Calculated properties

formula, space group, system, theory, remark, result
reaction Ir(cod)(Cp)* → Ir(cyclo[CCH2CH2CHCHCH2CH2CH])(Cp)* + H* on Ir(111), -, "cod: 1,5-cyclooctadiene", optB88-vdW//rev-vdW-DF2, this method puts whole depositions too far uphill, reaction energy with each species adsorbed separately -2.50 eV
"AlN(0001), with three F for every four top Al atoms", -, "band of the Al-F stretch of F bonded to Al (3 modes per cell), 1.0 nm² cell", r²SCAN+rVV10, the slab has an unscreened polarization field, intensity-weighted mean harmonic frequency 818 cm^-1
β-Ga2O3, C2/m, "vacancy of O next to a vacancy of O, charge 0, on the O site with 3 Ga at 1.84 to 1.94 Å, atom: Ga with 5 O at 1.89 to 2.03 Å, 2.1 Å from the defect", HSE06 ΔSCF on r²SCAN geometries, "such values missed their lab check, which had only other elements", Ga 2p binding energy shift with respect to the corresponding site in the pristine bulk 0.17 eV; Ga 2p core-level shift with respect to the site-averaged pristine bulk value 0.13 eV
gas-phase dissociation AlMe2F → AlMe2 + F, -, -, CCSD(T)//ωB97X-D3(BJ), not checked against measurements, BDE(0 K) 6.96 eV
β-ZrF4(-111), -, "top Zr atom (originally bonded to 6 F) carrying 2 C2H5 (the surface has 2 F fewer), 1.80 nm² cell", r²SCAN+rVV10, -, "Bader charge of the Zr atom 2.45 e; total net charge on the ligands (Bader) -0.80 e; Zr atom outward displacement 0.10 angstrom; shortest Zr-surface bond distance, d_min 2.14 angstrom; number of bonds anchoring the zirconium atom to the surface that remain 4"
"Al(111) surface carrying 3.6 adsorbed chlorine atoms per nm², with no termination before adsorption", -, "reaction 1/2 Cl2(g) → Cl(surface), periodic surface cell, 0.83 nm² in area", rev-vdW-DF2//r²SCAN+rVV10, "r2SCAN+rVV10 missed its lab check; a rebuilt layer, which a real surface needn't reach", ΔE_r averaged over coverage from 0 to this value -2.10 eV; average reaction energy from 1.2 per nm² to this coverage -2.08 eV
"Si(100)-(2×1), with one H on each dimer atom", -, "one impact of a neutral 25 eV Ar atom, incident along the normal, on a line that passes 1.92 Å from Si 1.2 Å below the top and 0.14 Å from Si 2.5 Å below the top, slab at 0 K, depths below the host's highest atom, negative above it", r²SCAN molecular dynamics, "the slab is thin for this impact; one trajectory, not a mean", projectile depth after 40.2 fs 1.13 angstrom; projectile depth after 42.1 fs 1.22 angstrom; projectile depth after 166.7 fs 2.22 angstrom; projectile depth after 292.1 fs 3.01 angstrom; projectile depth after 417.5 fs 3.83 angstrom; projectile depth after 542.9 fs 3.44 angstrom
amorphous InGaZnO₄ generated with a cooling rate of 270 K/ps, -, "H atom (of a hydroxyl; nearest O at 0.987 and 1.83 Å; its O has Zn at 1.97 Å (which has 4 O), In at 2.29 Å (6 O), In at 2.50 Å (6 O)) at interstitial H (charge -1; as a hydroxyl; nearest metals Zn at 2.2 Å, Zn at 2.3 Å, In at 2.5 Å, In at 2.6 Å and In at 2.7 Å)", HSE06 on r²SCAN geometries, "such values missed their lab check, which had only other elements; a learned potential made the glass; metals trap two of the electrons, and in HSE06 such forms are almost never as stable as charge +1; includes a lasting rearrangement of the glass", ²H quadrupole coupling constant C_Q 0.226 MHz; η_Q 0.04